Computed values

According to HSE06 on r2SCAN geometries, a Zn atom (bonded to 4 O; 3.39 Å from the defect) at interstitial H (charge -1; as H on metal; nearest metals Zn at 1.7 Å, Ga at 1.7 Å, Zn at 2.7 Å, Zn at 3.0 Å and Zn at 3.1 Å) in amorphous GaZnO_x (Ga/Zn = 1/2) (remark: such values missed their lab check; a learned potential made the glass; usually not the lowest form at this charge) has a C_Q(⁶⁷Zn) of 23.8 MHz. According to DFT-r2SCAN, O vacancy with added N near the amorphous Al2O3/amorphous InGaZnO4 interface (at a depth of 6.6 Å in amorphous InGaZnO4 from interface 2) (remark: one site in one model; includes a wider rearrangement of the stack; not checked against measurements) has a binding energy of N relative to a free N atom (positive if bound), charge state 0 before and after binding of 3.36 eV.